With r2SCAN+U, we obtain for praseodymium zinc manganese oxide (Pr2ZnMnO6) (space group C2/m) a formation energy from the elements of -2.84 eV per atom.
Calculations on intermetallic SrAu2Al3 (space group C2/m) with r2SCAN yield a formation energy from the elements of -0.56 eV per atom.
With r2SCAN, we obtain for intermetallic KNaCaSn (space group F-43m) a formation energy from the elements of -0.36 eV per atom.
Calculations on intermetallic Ba8CuAu2 (space group C2/m) with r2SCAN yield a formation energy from the elements of -0.29 eV per atom.
Calculations on C2SbSnZr4 (space group P-6m2) with r2SCAN yield a formation energy from the elements of -0.89 eV per atom.
With r2SCAN, we obtain for intermetallic HfTa2Mo (space group P4/mmm) a formation energy from the elements of -0.03 eV per atom.
Calculations on magnesium zirconium antimonide (MgZr5Sb3) (space group P63/mcm) with r2SCAN yield a formation energy from the elements of -0.65 eV per atom.
With r2SCAN, we obtain for MgNa6O16S4 (space group P21/c) a formation energy from the elements of -2.02 eV per atom.
With r2SCAN+U, we obtain for Cu2CoSeO6 (space group C2/c) a formation energy from the elements of -0.81 eV per atom.
With r2SCAN+U+rVV10, we obtain for francium nickel chloride (Fr2NiCl5) (space group P4/mmm) a formation energy from the elements of -1.48 eV per atom.
With r2SCAN+U+rVV10, we obtain for silver vanadium chloride (Ag2VCl6) (space group P21/c) a formation energy from the elements of -0.96 eV per atom.
Calculations on strontium cobalt iridium silicide (SrCoIrSi2) (space group I-4m2) with r2SCAN yield a formation energy from the elements of -0.70 eV per atom.
Calculations on orthorhombic NiO3Pr with r2SCAN+U yield a formation energy from the elements of -2.42 eV per atom.
With r2SCAN+rVV10, we obtain for calcium bismuth telluride (Ca3BiTe) (space group Cmce) a formation energy from the elements of -1.25 eV per atom.
With r2SCAN+U, we obtain for Ca3Fe4V6O24 (space group P-1) a formation energy from the elements of -2.41 eV per atom.
With r2SCAN, we obtain for YbPtO3 (space group Cmcm) a formation energy from the elements of -1.88 eV per atom.
With r2SCAN, we obtain for TiFe14Al (space group Cmmm) a formation energy from the elements of -0.08 eV per atom.
Calculations on C15H14N2O3 (space group Cc) with r2SCAN+rVV10 yield a formation energy from the elements of -0.13 eV per atom.
With r2SCAN+rVV10, we obtain for AsPSe3 (space group Ima2) a formation energy from the elements of 0.07 eV per atom.
With r2SCAN+rVV10, we obtain for rubidium potassium indium chloride (Rb3K2InCl6) (space group C2/m) a formation energy from the elements of -2.05 eV per atom.
With r2SCAN, we obtain for CaAgGa2 (space group Cmcm) a formation energy from the elements of -0.42 eV per atom.
With r2SCAN, we obtain for intermetallic MgNiRhZn (space group F-43m) a formation energy from the elements of -0.35 eV per atom.
With r2SCAN, we obtain for Ca4N4Se (space group Pnma) a formation energy from the elements of -1.06 eV per atom.
With r2SCAN, we obtain for intermetallic Mg3Zn2Ga2 (space group Immm) a formation energy from the elements of -0.13 eV per atom.
Calculations on intermetallic Ni12InSn3 (space group P4/mmm) with r2SCAN yield a formation energy from the elements of -0.11 eV per atom.
Calculations on BaPd3Bi2 (space group C2/m) with r2SCAN yield a formation energy from the elements of -0.57 eV per atom.
With r2SCAN+rVV10, we obtain for K2LaNpS4 (space group P2/m) a formation energy from the elements of -2.07 eV per atom.
Calculations on Co2CrMn3O24P6 (space group P1) with r2SCAN+U yield a formation energy from the elements of -2.21 eV per atom.
Calculations on Ba(OH)Br (barium hydroxybromide) (space group P63mc) with r2SCAN yield a formation energy from the elements of -2.20 eV per atom.
Calculations on BaTi3Nb4O17 (space group Cmcm) with r2SCAN yield a formation energy from the elements of -3.12 eV per atom.
Calculations on intermetallic Y5Au4Ga (space group P4/mmm) with r2SCAN yield a formation energy from the elements of -0.86 eV per atom.
Calculations on AsS6Sb3 (space group Cmc21) with r2SCAN+rVV10 yield a formation energy from the elements of -0.18 eV per atom.